{"compound": "CH₂NH* → CHNH* + H* on the Al-terminated RuAl(100) surface", "method": "harmonic transition-state theory on RPBE//rev-vdW-DF2", "log₁₀ of the forward rate constant kf (s⁻¹) at 200 °C": 8.0, "log₁₀ of the forward rate constant kf (s⁻¹) at 300 °C": 8.9, "log₁₀ of the forward rate constant kf (s⁻¹) at 400 °C": 9.6, "log10 of the site-normalized backward rate constant in s⁻¹ at unit coverages, 300 °C": 9.2, "base-10 logarithm of the reactive sticking coefficient at 300 °C": 0.0}
{"compound": "F–P bond scission in PF* to give F* and P* on CsCl-structured RuSi(110) with mixed Ru/Si termination", "method": "harmonic transition-state theory on r²SCAN+rVV10//rev-vdW-DF2", "remark": "the same calculation in rev-vdW-DF2 missed its lab check on barriers", "log₁₀ of the forward rate constant kf (s⁻¹) at 200 °C": 7.2, "log₁₀ of the forward rate constant kf (s⁻¹) at 300 °C": 8.1, "log₁₀ of the forward rate constant kf (s⁻¹) at 400 °C": 8.8, "log10 of the site-normalized backward rate constant in s⁻¹ at unit coverages, 300 °C": 4.4}
{"compound": "surface reaction CH₂OH_ads → CH₂_ads + OH_ads over Ru(0001)", "method": "harmonic transition-state theory on rev-vdW-DF2", "remark": "this method missed its lab check on barriers", "log₁₀ of the forward rate constant kf (s⁻¹) at 200 °C": 8.5, "log₁₀ of the forward rate constant kf (s⁻¹) at 300 °C": 9.4, "log₁₀ of the forward rate constant kf (s⁻¹) at 400 °C": 10.0, "log10 of the site-normalized backward rate constant in s⁻¹ at unit coverages, 300 °C": 0.2}
{"compound": "SiClCH₃* → CH₃* + SiCl* on Si-terminated tetragonal WSi₂(112)", "method": "harmonic transition-state theory on r²SCAN+rVV10//rev-vdW-DF2", "remark": "the same calculation in rev-vdW-DF2 missed its lab check on barriers; the surface itself rearranges; a much lower path may exist", "log₁₀ of the forward rate constant kf (s⁻¹) at 200 °C": -0.5, "log₁₀ of the forward rate constant kf (s⁻¹) at 300 °C": 1.8, "log₁₀ of the forward rate constant kf (s⁻¹) at 400 °C": 3.4, "log10 of the site-normalized backward rate constant in s⁻¹ at unit coverages, 300 °C": 0.2}